Calculated properties

When a slab model of the orthorhombic Pca21 ZrO₂ (011) surface (free-standing, 8 cation layers) (polar c axis, 1 O replaced by NH per 38 Å² cell on each surface, faces labeled by the as-cut polarization) is calculated with r²SCAN+rVV10 (remark: not checked against measurements), the energy of the crystal that it was cut from relative to the bulk monoclinic (P21/c) phase is 34.8 meV per cation. We ran r²SCAN on r²SCAN+rVV10 geometries on a slab model of the orthorhombic Pca21 Hf₀.₅Zr₀.₅O₂ (011) surface (free-standing, 8 cation layers) (polar axis c, Hf and Zr in alternate planes, with 1 × (3 O replaced by 2 N) on each face per 37 Å² cell) (remark: not checked against measurements) and found that its energy of the crystal that it was cut from relative to the bulk monoclinic (P21/c) phase is 54.6 meV per cation and its vacuum level at the polarization's positive face minus that at its negative face is -0.58 eV.